Calculations on ClHgO₄Re (C2/m) with r²SCAN+rVV10 yield a Hg-site Vzz of -40.9 ×10²¹ V/m², an asymmetry parameter of the electric field gradient at Hg of 0.02, a Hg quadrupolar coupling magnitude of 383 MHz and a frequency of the uppermost Hg NQR line of 192 MHz.

With r²SCAN with spin–orbit coupling, we obtain for BaLaMgO₆Ru (I-4) a Ru orbital magnetic moment (spin quantization axis along [−0.82 1 0]) of -0.013 μB and a Ru orbital magnetic moment (spin quantization axis along [1 0.82 0]) of -0.012 μB.

Calculations on AlCl3 (C2/m) with r²SCAN+rVV10 yield a 1D u_rms(Al) at 0 K of 0.053 angstrom and a 1D u_rms(Cl) at 0 K of 0.055 angstrom.

With r2SCAN, we obtain for CeCu₂LaO₂S₂ (P4mm) a Ce–O nearest-neighbor distance of 2.33 angstrom, a La–O nearest-neighbor distance of 2.36 angstrom and a Cu–S nearest-neighbor distance of 2.39 angstrom.

Calculations on TiNiRhAu (Pmmm) with r2SCAN yield an Au quadrupolar coupling magnitude of 143 MHz and a frequency of the uppermost Au NQR line of 72.3 MHz.

With r2SCAN, we obtain for Ba₂Ca₄Ni (I4/mmm) a Ba-site Vzz of -0.12 ×10²¹ V/m², an asymmetry parameter of the electric field gradient at Ba of 0.00, a Ba quadrupolar coupling magnitude of 0.681 MHz and a frequency of the uppermost Ba NQR line of 0.340 MHz.

Calculations on Sr6Y2Al4O15 (C2) (at 300 K) with r2SCAN yield a specific-heat-weighted anharmonic phonon linewidth in percent of frequency of 5.8.

Calculations on Eu₂O₄V (C2/m) with r²SCAN+U yield a Curie point Tc of 248 K, a TMF of 515 K, a Weiss temperature θW of 74 K, a magnon bandwidth of 380 meV, a spin stiffness D of 48 meV Å² and an Aex of 3.2 pJ/m.